{"formula": "*Ir(CH₂CHCH₂)(CO)₃ → *Ir(CH₂CCH₂)(CO)₃ + *H on NH*-precovered Ir(111), 5.6 NH* nm⁻²", "case": "in-plane cell area 1.61 nm²", "xc": "harmonic transition-state theory on optB88-vdW//rev-vdW-DF2", "remark": "the same calculation in rev-vdW-DF2 missed its lab check on clean surfaces' barriers; the layer has a lower arrangement that the search missed; the layer rearranges into a higher form than its reference, and a lower one may exist; the search may have missed a lower arrangement of the layer; may be too fast, as any rise to the separated fragments isn't counted", "log₁₀ of the reaction probability per gas-surface collision at 300 °C, without blocking by the layer": 0.0}
{"formula": "Be-doped polar orthorhombic Hf₀.₅Zr₀.₅O₂ (Pca2₁) with Be on 3.12% of cation sites and charge-compensating vacancies on 1.56% of O sites", "case": "(111) film, +2% biaxial strain, one Zr₁₆Hf₁₅BeO₆₃ SQS, lowest-barrier unconstrained switching path found, 32 f.u.", "xc": "DFT (LDA)", "remark": "not checked against measurements; the saddle is unconfirmed", "ferroelectric switching barrier [meV per formula unit]": 24.2}
{"formula": "BN", "sg": "F-43m", "case": "C on B's site next to O on N's site, charge -1, spin 1/2, about Cs symmetry, nucleus: B with 4 N at 1.55 to 1.61 Å, 2.6 Å from the atom with the most spin, mean of 2 alike", "xc": "DD-PBE0 on HSE06 geometries", "isotropic hyperfine parameter a for ¹¹B [MHz]": 19.7, "dipolar hyperfine coupling T of ¹¹B (A∥ = a_iso + 2T) [MHz]": 2.21, "¹¹B quadrupolar coupling constant C_Q [MHz]": 0.43, "net spin within the atom's Voronoi cell [electrons]": 0.017}
{"formula": "Cl-terminated Ge(001)-(2×1)", "case": "reaction P(SiH3)3(g) + Cl* → P(SiH3)2* + SiH3Cl(g) (exchange with a surface group; the two bonds swap partners) at a surface Ge atom, A = 2.56 nm² per surface cell", "xc": "transition-state theory on ωB97M-V//r2SCAN+rVV10", "remark": "not checked against measurements", "log10 of the rate in s⁻¹ per unoccupied site for gas-phase reactant at 1 Torr crossing the barrier at 300 °C": -2.9, "log10 of the rate in s⁻¹ per unoccupied site for gas-phase reactant at 1 Torr crossing the barrier at 400 °C": -2.7, "log10 of the rate in s⁻¹ per unoccupied site for gas-phase reactant at 1 Torr crossing the barrier at 500 °C": -2.5, "log10 of the rate constant in s⁻¹ from the adsorbed state at 300 °C": 5.7, "log10 of the rate constant in s⁻¹ from the adsorbed state at 400 °C": 6.5, "log10 of the rate constant in s⁻¹ from the adsorbed state at 500 °C": 7.0}
{"formula": "clean GaN(101̄0)", "case": "O atom (bonded to 3 Ga of the surface) of reacted W(CO)6 (split into C6O5W (on Ga and N) and O (on Ga)), areal coverage of 1.01 per square nanometer", "xc": "r2SCAN on r2SCAN+rVV10 geometries", "remark": "other products may be lower", "Bader effective charge of oxygen in the ground state [e]": -1.30, "Bader charge of O with the core hole (hole charge included) [e]": -0.79, "Bader electrons gained by the adsorbate upon core-hole creation (overestimates the charge transfer)": 0.24}
{"formula": "oxo-transfer reaction RhH(CO)₃ + N₂O → RhH(O)(CO)₃ + N₂ in the gas phase", "xc": "ωB97X-D3(BJ)", "remark": "a species has a lower, rearranged form", "r(Rh–O) for the bond formed in the first product [angstrom]": 1.81, "Mayer bond order of the new Rh-O bond in the first product": 1.42, "partial atomic charge (Hirshfeld) on Rh in product 1 [e]": 0.31}
{"formula": "amorphous In-Zn oxide (In:Zn = 1:3)", "case": "O atom (bonded to 3 In and 1 Zn; 3.11 Å from the defect) at an O vacancy (charge +2; the missing O was bonded to 1 In and 3 Zn; nearest metals Zn at 2.1 Å, Zn at 2.1 Å, In at 2.5 Å, Zn at 2.8 Å and In at 3.3 Å)", "xc": "DFT-r2SCAN", "remark": "not checked against measurements; a learned potential made the glass; without the cell's charged background, about 0.2 eV higher per unit of positive charge; with the core hole its sign may differ", "O 1s XPS binding energy shift (initial-state approximation) referenced to the mean of all O sites in the defect-free film [eV]": 0.50, "O 1s binding energy shift without final-state effects, relative to the same atom in the absence of the defect [eV]": 0.21}
{"formula": "ordered Hf₀.₅Zr₀.₅O₂", "sg": "Pc", "case": "N-Ga pair (N_O–Ga_Hf), polar orthorhombic phase, Hf and Zr in alternate (001) planes, charge +1, spin 1/2, on the O site with 2 Hf and 1 Zr at a mean 2.11 Å, about C1 symmetry, nucleus: O with 2 Zr at 1.97 to 2.04 Å, 2.79 Å from the atom with the most spin", "xc": "r2SCAN on HSE06 geometries", "e²qQ/h for ¹⁷O [MHz]": -1.13, "net spin within the atom's Voronoi cell [electrons]": 0.020}
{"formula": "reconstructed fluorinated beta-Ga₂O₃(010) bearing terminal and bridging F, with 2.2 O/nm² each substituted by 2 F", "case": "reaction O(surface) + F2(g) → 2 F(surface) + 1/2 O2(g), surface area of 1.37 nm² per cell", "xc": "RPBE//r2SCAN+rVV10", "remark": "not checked against measurements; a rebuilt layer, which a real surface needn't reach", "average ΔE of reaction over the coverage range from zero to the present coverage [eV]": -3.94}
{"formula": "clean (101)-oriented anatase-type TiO₂ surface", "case": "F atom (bonded to Xe, and to Ti of the surface) of intact adsorbed XeF2, areal coverage of 0.86 per square nanometer", "xc": "r2SCAN+rVV10", "remark": "at best metastable, as a reacted form is lower", "d(F–Xe) [angstrom]": 2.07, "F–Ti(surf) bond length [angstrom]": 2.17, "height above the topmost non-hydrogen atom of the adsorbate-free surface [angstrom]": 1.3}
{"formula": "4H-SiC", "sg": "P6₃mc", "case": "S-Ge pair (S_C–Ge_Si), at h-C and h-Si lattice sites, total magnetization 0 μB for q = +2 and 1 μB for q = +1", "xc": "HISS", "remark": "the pair isn't bound at some charges; such barriers missed their lab check, and real ones can be far lower", "E_b,p (classical, CC diagram, q = +1 before capture) [eV]": 1.82}
{"formula": "cobalt atom in place of scandium at the Σ5 [001](310) symmetric tilt grain boundary in L12 Al₃Sc", "case": "substitutional at the most compressed Sc site, one solute per 1.06 nm²", "xc": "DFT-r2SCAN", "remark": "not checked against measurements", "segregation energy E_seg (zero: solute substituting in bulk Al₃Sc, negative: bound) [eV]": -0.05}
{"formula": "H-terminated InN(0001) apart from the reaction site", "case": "reaction NH3(g) + Cl* → NH2* + HCl(g) (exchange with a surface group; the molecule's H atom bonds to the surface group's Cl atom, and the rest of the molecule stays on the surface) at a surface In atom, θ_H = 0.75 ML, neighbouring In site occupied by H, cell area 1.30 nm²", "xc": "RPBE//r2SCAN+rVV10", "remark": "not checked against measurements; a lower path may exist; no saddle was found", "activation energy with respect to the adsorbed reactant [eV]": 2.02}
{"formula": "gaseous ZnEt2(AsH3)", "case": "name: (arsine)diethylzinc", "xc": "binary-encounter-Bethe (BEB) theory on G0W0 levels//ωB97X-D3(BJ)", "remark": "not checked against measurements", "total cross section for ionization by electron impact at 70 eV [Å²]": 21.1, "total cross section for ionization by electron impact at 100 eV [Å²]": 20.4, "total cross section for ionization by electron impact at 200 eV [Å²]": 16.3, "total cross section for ionization by electron impact at 500 eV [Å²]": 9.79, "total cross section for ionization by electron impact at 1000 eV [Å²]": 6.05}
{"formula": "a-SiO₂ with 4.1 surface OH sites per nm²", "case": "band of the torsion of CH3 bonded to C (mixed with the Hf-N stretch of N bonded to two C and Hf; one mode per cell) at the reacting site after the step (O)2Hf(NEtMe)2* + H2O → (O)2Hf(NEtMe)(OH)* + HNEtMe (earlier: Hf(NEtMe)4 binds at O-H and loses NEtMe as HNEtMe, then the grafted group loses NEtMe as HNEtMe to another O-H), in-plane cell area of 1.5 nm²", "xc": "r2SCAN+rVV10", "remark": "such values missed their lab check in r2SCAN+rVV10; one small patch, and a learned potential made the glass; the product may have lower forms", "wave number (harmonic) [cm^-1]": 302}
{"formula": "all-amorphous HfO₂-on-In₃GaZn₂O₈ stack", "case": "O atom (bonded to 1 Ga at 1.84 Å and 2 Hf at 2.07 to 2.25 Å; 2.6 Å from the defect's centre; 0.7 Å into the amorphous HfO2 from the interface) at an O vacancy (charge +2; 0.5 Å into the amorphous In3GaZn2O8 from the interface) in a stack", "xc": "HSE06 ΔSCF", "remark": "atoms' shifts narrowly missed their lab check; one small model of the interface; includes a wider rearrangement of the stack", "O 1s core-level shift with respect to the mean binding energy in the interior of a-HfO₂ without the defect [eV]": 0.86}
{"formula": "Si dangling bond back-bonded to three Si atoms near the HfO₂/Si(001) interface", "case": "0.7 Å into the Si from interface 2, the lower (001) face of Si against HfO2, total charge 0, reaction: Si-H → bare Si + H on a nearby anion", "xc": "DFT-HSE06", "remark": "one path at one site in one model; this method missed its lab check", "activation energy of the forward reaction [eV]": 1.25}
{"formula": "amorphous 2:3:1 indium-gallium-zinc oxide", "case": "metal atom (of those within 4 Å) whose 1s level changes most at interstitial H (charge +1)", "xc": "LAK ΔSCF on r2SCAN geometries", "remark": "not checked against measurements; a learned potential made the glass; some sites include a lasting rearrangement of the glass", "1-sigma scatter of the Ga 2p core-electron binding energy shift (ΔCEBE) across 20 sites where the atom concerned is gallium [eV]": 0.24}
{"formula": "the reaction Rh(acac)3* + O* → Rh(CH3C(O)CHC(CH2)O)(acac)2* + OH* on Rh(211) precovered with 5.6 O per nm²", "case": "1.78 nm² cell, acac: acetylacetonate", "xc": "optB88-vdW//rev-vdW-DF2", "remark": "the same calculation in rev-vdW-DF2 missed its lab check on clean surfaces' barriers; the clean surface's cell may differ in width", "transition-state energy relative to that on the clean surface, both referenced to the gas phase [eV]": 1.79}
{"formula": "dissociation of adsorbed Si₃H₈ into adsorbed SiH₃SiHSiH₃ and adsorbed H on Ni-terminated δ-Ni₂Si(100), axes ordered b < a < c, at a CO precoverage of 5.7 nm⁻²", "case": "in-plane cell area 1.05 nm²", "xc": "optB88-vdW//rev-vdW-DF2", "remark": "not checked against measurements; the layer rearranges into a higher form than its reference, and a lower one may exist; it may split as it lands; an adsorbate has partly split", "ΔE_rxn (species adsorbed separately) [eV]": -0.40}
{"formula": "vacant O site near the junction of SiO₂ with the (001) surface of Ge", "case": "interface 2, depth 2.8 Å into a-SiO₂, 2 silicon neighbors", "xc": "DFT-HSE06", "remark": "one site in one model", "M_tot (spin) for charge state +1 [μB]": 1, "d_min(Si–Si) across the vacancy, q = +1 [angstrom]": 3.93, "maximum on-site spin moment from Hirshfeld partitioning, on Si, charge state +1 [μB]": 0.67}
{"formula": "one Br atom on free-standing graphene with a six-carbon vacancy (one hexagon) functionalized with 6 H atoms, one per rim carbon", "xc": "HSE06-D3(BJ) on r2SCAN+rVV10 geometries", "remark": "r2SCAN+rVV10 missed the one such barrier measured; the atom probably desorbs more easily than it passes; partly strain, at r2SCAN+rVV10's lattice constant", "activation energy for crossing the sheet from the site where it lands [eV]": 2.50}
{"formula": "HfSi2", "sg": "Cmcm", "case": "free-standing 1.48 nm diameter [100] nanowire, 39 atoms per repeat, as Hf13Si26, 300 K, current along the wire", "xc": "PBEsol + non-self-consistent spin-orbit coupling on rescaled r2SCAN geometries", "remark": "not checked against measurements; partly reconstructed from the ideal cut", "ballistic-limit conductance (chemical potential shift Δμ = -0.2 eV) [G₀]": 4.99, "ballistic-limit conductance (chemical potential shift Δμ = -0.1 eV) [G₀]": 3.92, "ballistic-limit conductance (chemical potential shift Δμ = +0.1 eV) [G₀]": 5.12, "ballistic-limit conductance (chemical potential shift Δμ = +0.2 eV) [G₀]": 5.49}
{"formula": "corundum (Al₂O₃)", "case": "substitutional Ni impurity at the Al site, charge 0, spin 1/2, about C1 symmetry, nucleus: O with 3 Al at 1.88 to 2.00 Å and 1 Ni at 1.89 Å, 1.89 Å from the atom with the most spin", "xc": "DFT-HSE06", "isotropic part of the ¹⁷O hyperfine tensor [MHz]": 0.86, "¹⁷O dipolar hyperfine coupling T (A∥ = a_iso + 2T) [MHz]": 5.42, "e²qQ/h for ¹⁷O [MHz]": -4.97, "nuclear quadrupole coupling asymmetry η": 0.66, "net spin within the atom's Voronoi cell [electrons]": -0.041, "atomic s spin population ρ_s (PAW sphere) [electrons]": -0.001}